cobaltous oxide (No. 194) | r²SCAN+U | shear modulus: 58 GPa | elastic modulus (E): 157 GPa [experiment: CoO (Fm-3m): Young's modulus = 170 GPa; CoO (rock salt, Fm-3m): shear modulus = 72 GPa (single crystal, 300 K, Hill average from single-crystal constants, resonance)]
RbFe12Si16O48 (C2) | r²SCAN+U+rVV10 | shear modulus: 25 GPa | elastic modulus (E): 67 GPa
BaSb2O6 (P-31m) | DFT (r2SCAN) | shear modulus: 44 GPa | elastic modulus (E): 114 GPa
Zr₄TaNbN₆ (No. 160) | DFT (r2SCAN) | shear modulus: 179 GPa | elastic modulus (E): 443 GPa
Co₂(CN₂)N (No. 115) | DFT (r2SCAN) | shear modulus: 24 GPa | elastic modulus (E): 66 GPa
Nb₃S₄ (No. 186) | r²SCAN+rVV10 | shear modulus: 75 GPa | elastic modulus (E): 182 GPa
La₁₂V₆Sn (No. 148) | DFT (r2SCAN) | shear modulus: 13 GPa | elastic modulus (E): 34 GPa
Ni₄AlSi₃ (No. 6) | DFT (r2SCAN) | shear modulus: 68 GPa | elastic modulus (E): 179 GPa
Sc₃Ti₅Ni₈ (No. 221) | DFT (r2SCAN) | shear modulus: 26 GPa | elastic modulus (E): 74 GPa
gallium chloride (No. 167) | DFT (r2SCAN) | shear modulus: 28 GPa | elastic modulus (E): 68 GPa
Mn₂Co₅Sn (No. 123) | DFT (r2SCAN) | shear modulus: 102 GPa | elastic modulus (E): 258 GPa
K₂Co(SeO₄)₂·2H₂O (No. 2) | r²SCAN+U | shear modulus: 18 GPa | elastic modulus (E): 45 GPa
La2FeRhO6 (P21/c) | r²SCAN+U | shear modulus: 70 GPa | elastic modulus (E): 187 GPa
NbMn₂Rh₃ (No. 187) | DFT (r2SCAN) | shear modulus: 75 GPa | elastic modulus (E): 198 GPa
Mn4Tl3As4 (I4/mmm) | DFT (r2SCAN) | shear modulus: 10 GPa | elastic modulus (E): 26 GPa
WTc₂Si (No. 225) | DFT (r2SCAN) | shear modulus: 124 GPa | elastic modulus (E): 329 GPa
TiMo₂Fe₂Ru₄Zn₂Sb (No. 139) | DFT (r2SCAN) | shear modulus: 102 GPa | elastic modulus (E): 263 GPa
K2NiF4-type Sr₂ZrO₄ | DFT (r2SCAN) | shear modulus: 73 GPa | elastic modulus (E): 184 GPa
Zr₃Nb₂Sn₂Si (No. 87) | DFT (r2SCAN) | shear modulus: 67 GPa | elastic modulus (E): 172 GPa
Mn₂Fe₂Rh₂AlB₂ (No. 65) | DFT (r2SCAN) | shear modulus: 120 GPa | elastic modulus (E): 303 GPa
Fe₁₄CoGe (No. 65) | DFT (r2SCAN) | shear modulus: 74 GPa | elastic modulus (E): 195 GPa
CdMn₂WO₆ (No. 2) | r²SCAN+U+rVV10 | shear modulus: 42 GPa | elastic modulus (E): 114 GPa
CaMgCo₂N₂ (No. 115) | DFT (PBEsol) | shear modulus: 64 GPa | elastic modulus (E): 165 GPa
Ag₂SnTe₃ (No. 164) | r²SCAN+rVV10 | shear modulus: 6 GPa | elastic modulus (E): 16 GPa